LiLuO2 (Pnma, orthorhombic) was studied in r²SCAN, where its volumetric mass density equals 7.53 g cm⁻³, its decomposition energy ΔE_d (compound minus competing phases) equals -27 meV/atom and its cohesive energy E_c equals 6.04 eV/atom.